Computed values

Ba2Mn2O5 (Pbam, no. 55) by r2SCAN+U -> theoretical density 6.07 g/cm^3
CaAcNi4 (P6_3mc, no. 186) by DFT-r2SCAN -> theoretical density 8.44 g/cm^3, E_coh 4.12 eV per atom, Fermi-level density of states 0.981 per eV per atom